Simulation summary

Compound  Space group  lab value  Functional  Bulk modulus B<sub>0</sub> [GPa]
α-Zn3P2  P42/nmc  -  r2SCAN+rVV10  77
BiInO2  P63/mmc  -  DFT-PBEsol  122
inverse spinel Mn<sub>2</sub>NiO<sub>4</sub>  Imma, no. 74  Mn2NiO4 (Fd-3m): bulk modulus 206 GPa  DFT-r2SCAN  183
triclinic In<sub>15</sub>PdSe<sub>16</sub>S<sub>8</sub>  P1, no. 1  -  r2SCAN+rVV10  17
orthorhombic Ga<sub>2</sub>Ta<sub>3</sub>Hf  Fmm2, no. 42  -  DFT-r2SCAN  183
tetragonal Au<sub>2</sub>Lu  I4/mmm, no. 139  -  DFT-r2SCAN  121
monoclinic Ti<sub>5</sub>Mn<sub>3</sub>Li<sub>4</sub>O<sub>16</sub>  P2<sub>1</sub>, no. 4  -  r2SCAN+U  122
orthorhombic PtY<sub>4</sub>S<sub>2</sub>  Cmcm, no. 63  -  DFT-r2SCAN  82
orthorhombic Ni<sub>6</sub>MoHf  Pmm2, no. 25  -  DFT-r2SCAN  224
hexagonal PdV<sub>2</sub>C  P6<sub>3</sub>/mmc, no. 194  -  DFT-r2SCAN  223
hexagonal MnSc<sub>6</sub>Sb<sub>2</sub>  P-62m, no. 189  -  DFT-r2SCAN  68
cubic AuCaSb  F-43m, no. 216  -  DFT-r2SCAN  64
rhombohedral MgNa<sub>4</sub>F<sub>6</sub>  R-3c, no. 167  -  DFT-r2SCAN  46
rhombohedral VInCl<sub>3</sub>  R-3, no. 148  -  r2SCAN+rVV10  18
K2MgTe2  Ibam  -  DFT-r2SCAN  18
Y3Ag3Ga8  Immm  -  DFT-r2SCAN  89
tetragonal Ga<sub>4</sub>MnLi<sub>3</sub>  I4/mmm, no. 139  -  DFT-r2SCAN  48
orthorhombic FeKCl<sub>4</sub>  Pnna, no. 52  -  r2SCAN+U+rVV10  14
cubic Ni<sub>7</sub>Mn  Fm-3m, no. 225  -  DFT-r2SCAN  205
columbite-type Nb<sub>2</sub>MgO<sub>6</sub>  -  -  DFT-r2SCAN  150
tetragonal SiO<sub>2</sub>  I-42d, no. 122  SiO2 (amorphous, fused quartz): bulk modulus 36.5 GPa (approximate)  r2SCAN+rVV10  27
tetragonal Ni<sub>9</sub>CaSi<sub>2</sub>  I4<sub>1</sub>/amd, no. 141  -  DFT-r2SCAN  176
tetragonal Ir<sub>16</sub>Hf<sub>15</sub>La<sub>8</sub>Li  P-4m2, no. 115  -  DFT-PBEsol  134
orthorhombic AlFeB  Cmcm, no. 63  -  DFT-r2SCAN  180